crystal; space group; system; lab value; functional; calculated energy gap [eV]
Pb2Cd2SnSe5 (100); R-3m; 10.7 Å thick film; -; DFT-HSE06; 0.54
CoNiCuAl (110); F-43m; 6.0 Å thick film; -; DFT-PBEsol; 0.00
Zr2ZnAl; -; (010) thin film, about 8 Å thick, orientation given in the ordered crystal's axes, with magnesium in place of the outermost aluminum; -; DFT-HSE06; 0.00
Cu2CdSiS4 (100); I-42m; 13.5 Å thick film; bulk Cu2CdSiS4 (orthorhombic, Pmn21): band gap = 2.45 eV; DFT-HSE06; 1.85
In3GaPSb3; R3m; (11-20) surface, 6.6 Å film; -; DFT-HSE06; 0.79
Ba2SnBi2; P4/mbm; (100) surface, 21.0 Å film; -; r2SCAN+SOC; 0.00
CaCoC; P4/nmm; -; -; DFT-PBEsol; 0.00
AgInSn3; C2/m; (001) surface, 11.6 Å film; -; DFT-HSE06; 0.00
BaCaAs2; P-62m; -; -; DFT-HSE06; 0.59
HfSe (100); I41md; 5.3 Å thick film; -; DFT-r2SCAN; 0.00
Ti2NbIn; Fm-3m; -; -; DFT-r2SCAN; 0.00
Y2Pd2Au; P4/mbm; -; -; N12-SX; 0.00
ordered InP0.5Sb0.5; -; (110) thin film, approximately 9 Å thick, with As on the outermost P sites; -; DFT-HSE06; 1.51
KNaEuNbO5 (100); P4/nmm; 8.5 Å thick film; -; DFT-HSE06; 3.49
MnCo2Ga3; P4/mmm; (110) surface, 5.9 Å film; -; PBEsol+DMFT; 0.00
MgZn2V2O8; C2/m; -; -; r2SCAN+D3(BJ)-ATM; 3.16